First-principles data

[WC] PbTe (Pm-3m) (remark: doubtful: it includes the strain energy of another functional's geometry): ΔE relative to the B1 phase = 190.0 meV per atom